* K2BeS2 (potassium beryllium sulfide) (Ibam, no. 72): r2SCAN meta-GGA modulus of rigidity 16 GPa, elastic modulus 41 GPa
* intermetallic MoPt2 (P2/m, no. 10): r2SCAN meta-GGA modulus of rigidity 108 GPa, elastic modulus 286 GPa
* TiSi5O12 (C2, no. 5): r2SCAN meta-GGA modulus of rigidity 33 GPa, elastic modulus 73 GPa
* KFeSi4O10 (P21212, no. 18): r2SCAN+U modulus of rigidity 23 GPa, elastic modulus 59 GPa
* ThCoGaH2 (thorium cobalt gallium hydride) (P63/mmc, no. 194): DFT (PBEsol) modulus of rigidity 35 GPa, elastic modulus 98 GPa
* CsScSeS (R3m): r2SCAN+rVV10 modulus of rigidity 30 GPa, elastic modulus 75 GPa
* K4Ba4Bi4HfSn3O24 (I-42m, no. 121): r2SCAN meta-GGA modulus of rigidity 92 GPa, elastic modulus 225 GPa
* Ta7N9 (P321): r2SCAN meta-GGA modulus of rigidity 128 GPa, elastic modulus 334 GPa
* Be3N2 (P63/mmc): r2SCAN+rVV10 modulus of rigidity 190 GPa, elastic modulus 445 GPa
* CsTiW3Si8N16 (P-6m2, no. 187): r2SCAN meta-GGA modulus of rigidity 50 GPa, elastic modulus 129 GPa
* ScTiTa2C3N (P4/nmm, no. 129): r2SCAN meta-GGA modulus of rigidity 212 GPa, elastic modulus 508 GPa
* intermetallic Zr6CuAu2 (I4/mmm, no. 139): r2SCAN meta-GGA modulus of rigidity 47 GPa, elastic modulus 125 GPa
* Co2Zn2B (cobalt zinc boride) (C2/m, no. 12): DFT-LDA modulus of rigidity 54 GPa, elastic modulus 146 GPa
* Cu2NiMn3O8 (copper nickel manganese oxide) (P4332, no. 212): r2SCAN+U modulus of rigidity 63 GPa, elastic modulus 169 GPa
* HfTi3N (hafnium titanium nitride) (Pmn21, no. 31): r2SCAN meta-GGA modulus of rigidity 62 GPa, elastic modulus 163 GPa
* Cs5Y6CuSe12 (P321): r2SCAN+rVV10 modulus of rigidity 18 GPa, elastic modulus 46 GPa
* YAg2SnTe4 (yttrium silver tin telluride) (R-3m, no. 166): r2SCAN meta-GGA modulus of rigidity 17 GPa, elastic modulus 45 GPa
* LTT La2NiO4: r2SCAN meta-GGA modulus of rigidity 48 GPa, elastic modulus 128 GPa
* GeAs2O7 (P1): r2SCAN+rVV10 modulus of rigidity 42 GPa, elastic modulus 106 GPa
* LiSc4Fe3Ir8 (Pm-3m): r2SCAN meta-GGA modulus of rigidity 83 GPa, elastic modulus 218 GPa
* Li2GaAlO4 (R-3m): r2SCAN meta-GGA modulus of rigidity 100 GPa, elastic modulus 245 GPa
* Sr2Mn2O5 (strontium manganese oxide) (Pbam, no. 55): r2SCAN+U modulus of rigidity 81 GPa, elastic modulus 199 GPa
* intermetallic Fe4Ir3Al (P21/m, no. 11): r2SCAN meta-GGA modulus of rigidity 111 GPa, elastic modulus 286 GPa
* Sc2Hf2GaC3 (scandium hafnium gallium carbide) (R-3m, no. 166): r2SCAN meta-GGA modulus of rigidity 72 GPa, elastic modulus 184 GPa